Computed values

DFT-LDA predicts that the (10-10) rhombohedral Cu4SrAs2 surface (No. 166) (4.9 Å slab) has a mean density of states in a window of roughly ±0.2 eV centred on E_F of 0.576 states/eV per atom.
PBE+D3 gives Pb_Al in tetragonal AlBN2 (No. 115) (1 in every 8 substituted) (remark: doubtful: it includes the strain energy of another functional's geometry) a substitutional energy of 9.11 eV.
r2SCAN meta-GGA gives the (100) tetragonal Si5C surface (No. 119) (3.6 Å thick hydrogen-passivated film) an IP of 4.49 eV.
LAK predicts that the (110) chalcopyrite AISe surface (No. 122) (10.9 Å slab) has a CBM depth below vacuum of 4.51 eV.
HSE06@PBE predicts that the (10-10) hexagonal lithium zinc antimonide surface (No. 186) (15.5 Å slab) has an IP of 4.52 eV.
DFT (PBEsol) gives the (110) face of orthorhombic molybdenum tetraboride (MoB4) (No. 71) (10.1 Å slab) a work function Φ of 5.13 eV.
r2SCAN meta-GGA gives a neutral B vacancy (site 1 of 2) in MgHfB4 (Pmmm) (24-atom cell) a mean density of states in a window of roughly ±0.4 eV centred on E_F of 0.217 states/eV per atom.
DFT (PBEsol) predicts that O_N in rhombohedral Li5NCl2 (No. 166) (1 in every 4 substituted) has a calculated largest eigenvalue gap in the neighborhood of the Fermi level of 2.200 eV and a calculated E_gap (HOMO-LUMO) of 0.000 eV.
GFN1-xTB (tight binding) gives luzonite-type Ga3InN4 a VRH shear modulus G of 45.32 GPa, an E_Hill of 117.0 GPa, an excess enthalpy over a mechanical mixture of F-43m GaN and F-43m InN of -50.90 meV/atom, an isotropic Poisson ratio (VRH) of 0.291, a calculated Vickers hardness (empirical relation) of 6.843 GPa and a polycrystalline longitudinal sound velocity of 5.186 km s⁻¹.
DFT (PBEsol) predicts that alpha-Al11La3 has a mean density of states in a window of roughly ±0.4 eV centred on E_F of 0.364 states/eV per atom.
BLYP predicts that the (010) surface of TiTaSi4 (Amm2) (3.5 Å film) has a mean density of states in a window of roughly ±0.2 eV centred on E_F of 0.950 states/eV per atom.
HSE06@PBE predicts that rhombohedral AlGaSb2 (No. 160) has a calculated largest eigenvalue gap in the neighborhood of the Fermi level of 0.808 eV and a calculated E_gap (HOMO-LUMO) of 0.808 eV.